First-principles data

* monoclinic ordered Sr<sub>0.5</sub>Ca<sub>0.5</sub>PSe<sub>3</sub> in Pc, #7: HSEsol net magnetic moment μ 0.0 μB/atom
* orthorhombic K<sub>2</sub>NaScAs<sub>2</sub> in Ibam, #72: HSEsol net magnetic moment μ 0.0 μB/atom
* rhombohedral K<sub>4</sub>Co<sub>2</sub>Ta<sub>2</sub>O<sub>11</sub> in R-3m, #166: r²SCAN+U net magnetic moment μ 0.0 μB/atom
* hexagonal LuCoSi in P6<sub>3</sub>/mmc, #194: DFT (r2SCAN) net magnetic moment μ 0.0 μB/atom
* monoclinic MnOBr in P2<sub>1</sub>/m, #11: r²SCAN+rVV10 net magnetic moment μ 0.0 μB/atom
* cubic NaSrSb in F-43m, #216: r²SCAN+rVV10 net magnetic moment μ 0.0 μB/atom
* monoclinic Er<sub>2</sub>Mo<sub>2</sub>C<sub>3</sub> in C2/m, #12: DFT (r2SCAN) (remark: 4f moments left out) net magnetic moment μ 0.0 μB/atom
* tetragonal CsCo<sub>2</sub>O<sub>4</sub> in I-4, #82: hybrid DFT (HSE06) net magnetic moment μ 0.1 μB/atom